crystal & symmetry & system & theory & remark & result \\
\hline
NbW$_2$MoSi$_8$ & Cmmm, orthorhombic & under biaxial strain of +3% in the (100) plane, other dimensions fixed & DFT (PBE) & doubtful: the average over energy may be far from the value at the Fermi level itself, and can even change the other way & density of states within about 0.4 eV of the Fermi energy 0.251 states/eV per atom \\
NiAu2O4 & I41/a & -0.5% biaxial strain in the (001) plane & DFT (PBE) & doubtful & density of states within about 0.4 eV of the Fermi energy 0.409 states/eV per atom \\
ZrMo$_5$N$_6$ & C2/m, monoclinic & +0.8% biaxial strain parallel to (001) & DFT (r2SCAN) & - & density of states within about 0.4 eV of the Fermi energy 0.381 states/eV per atom; strain energy 2.325 meV/atom; mean in-plane stress (negative in compression) 4.716 GPa \\
TaWMo2S8 & Pmm2 & +2.4% uniaxial strain along [100] & DFT (PBE) & - & density of states within about 0.4 eV of the Fermi energy 0.215 states/eV per atom \\
rutile-type tungsten(IV) oxide & - & - & DFT (PBE) & doubtful & density of states within about 0.4 eV of the Fermi energy 0.304 states/eV per atom \\
IrPt$_2$Ni$_5$Si$_8$ & Pm, monoclinic & -1.2% biaxial strain parallel to (001) & DFT (PBEsol) & - & density of states within about 0.4 eV of the Fermi energy 0.260 states/eV per atom; strain energy 4.410 meV/atom; mean in-plane stress (negative in compression) -4.656 GPa \\
PdPt$_3$Ni$_4$Si$_8$ & Pm, monoclinic & at a pressure of 10 GPa & DFT (PBEsol) & - & density of states within about 0.4 eV of the Fermi energy 0.266 states/eV per atom \\
Al$_4$HfZrC$_5$ & R3m, rhombohedral & uniaxial [11$\bar{2}$0] strain of +1.5%, laterally clamped & DFT (PBE) & - & density of states within about 0.4 eV of the Fermi energy 0.156 states/eV per atom; strain energy 3.028 meV/atom; uniaxial stress (tension positive) 5.436 GPa \\